First-principles data

When a sheet of HfSeTe is calculated with optB88-vdW, the E_vac − E_F is 4.98 eV.
When a sheet of niobium disulfide (bilayer, 180° twist, S on top of S) is calculated with PBE+D3(BJ), the E_vac − E_F is 6.09 eV.
When a sheet of iron(II) bromide (bilayer, parallel stacking, Br over Br) is calculated with LDA, the E_vac − E_F is 5.26 eV.
When a sheet of ZIS is calculated with r2SCAN+D3(BJ) (remark: doubtful), the E_vac − E_F is 6.77 eV.
When a sheet of NbSSe (two layers, turned 180°, Se over S) is calculated with LDA (remark: doubtful), the E_vac − E_F is 6.08 eV.
When a sheet of GaCBr (bilayer, parallel stacking, Br over C) is calculated with PBE+D3(BJ)+SOC, the E_vac − E_F is 5.50 eV.
When a sheet of tantalum disulfide (bilayer, parallel stacking, S over S) is calculated with optB88-vdW, the E_vac − E_F is 6.10 eV.